* Cd2As3I [C2/c]: r2SCAN meta-GGA volumetric mass density 5.87 g cm⁻³, formation energy ΔE_cp relative to the most competing phases -11 meV/atom, E_coh 2.31 eV per atom
* Tl2ZnSnS4 [I-42m]: r²SCAN+rVV10 volumetric mass density 6.16 g cm⁻³, formation energy ΔE_cp relative to the most competing phases 30 meV/atom, E_coh 3.37 eV per atom
* Zr5Pb3 (11-22) surface [P63/mcm]: r2SCAN meta-GGA work function φ 3.79 eV
* SrPt2As2 [P21/c], (010) surface: r²SCAN+rVV10 work function φ 4.01 eV
* mercury(II) hydroxide fluoride [P212121]: HSE06 hybrid DFT theoretical minimum vertical gap between the valence and conduction bands 3.06 eV, theoretical electronic band gap E_g with SOC included 2.62 eV
* HgInPSe [R3m]: r2SCAN meta-GGA volumetric mass density 6.45 g cm⁻³, formation energy ΔE_cp relative to the most competing phases 23 meV/atom, E_coh 2.53 eV per atom
* ScTe4 [P4/mcc]: r²SCAN+rVV10 total magnetic moment per atom 0.00 Bohr magnetons per atom
* tricalcium tungstate (12-32) surface [R-3]: r²SCAN+rVV10 E_surf 1.29 J m-2
* BiScO4 (101) surface [P21212]: r2SCAN meta-GGA E_surf 1.46 J m-2
* Na2VS2F [P-3m1]: r²SCAN+rVV10 shear modulus μ 39 GPa, elastic modulus 96 GPa
* Nd5Mg2 [C2/c]: r2SCAN meta-GGA phonon-limited resistivity at 300 K along the most conductive direction (r2SCAN) 335.03 μΩ·cm
* FeGa2Al6 [P-62m]: r2SCAN meta-GGA formation energy -0.05 eV per atom
* Zn4TeS3 [R3m]: r²SCAN+rVV10 bulk modulus 71 GPa
* Sc6SiS5 [C2/m]: phonons alone in r²SCAN, at 300 K r2SCAN electron mean free path at 300 K, including any spin-orbit correction 6.1 nm, phonon-limited electrical resistivity at 300 K 23.94 μΩ·cm
* NdAuGa3 [I4mm]: r²SCAN, for the best-conducting or the mean polarisation (remark: above a zero of ε1 at 0.58 eV that is too damped to count) energy of the lowest-lying plasmon mode for the most conducting or the mean polarization 13.61 eV
* C15 LuAl2: linear response in r²SCAN dimensionless e-ph coupling constant 0.345